Calculated properties

With HSEsol, we obtain for BSbO4 [P6_422] (remark: doubtful: it includes the strain energy of another functional's geometry) a total energy with respect to the P3121 structure of 128.0 meV per atom.

Calculations on beryllium fluoride [Fm-3m] with PET-OMat-S (machine-learned potential) yield a total energy with respect to the P3121 structure of 903.2 meV per atom.

Calculations on TiO2 [P6222] with DFT (r2SCAN) (remark: doubtful: it includes the strain energy of another functional's geometry) yield a total energy with respect to the P3121 structure of 0.14 meV per atom.

Calculations on tellurium [Pm-3m] with PET-MAD-S 1.6 (machine-learned potential) (remark: doubtful: it includes the strain energy of another functional's geometry) yield a total energy with respect to the P3121 structure of 17.71 meV per atom.

Calculations on selenium [C2/m] with DFT (LDA) (remark: doubtful: it includes the strain energy of another functional's geometry) yield a total energy with respect to the P3121 structure of 72.44 meV per atom.

Calculations on low-cristobalite aluminum phosphate with DFT-PBE yield a total energy with respect to the P3121 structure of -5.99 meV per atom.

With PET-OMAD-S (machine-learned potential), we obtain for rock-salt mercury selenide a total energy with respect to the P3121 structure of 1.88 meV per atom.

With r2SCAN+D4, we obtain for mercury telluride [P6_3/mmc] (remark: doubtful: it includes the strain energy of another functional's geometry) a total energy with respect to the P3121 structure of 120.9 meV per atom.

Calculations on α-cristobalite gallium phosphate with DFT-PBE yield a total energy with respect to the P3121 structure of -5.33 meV per atom.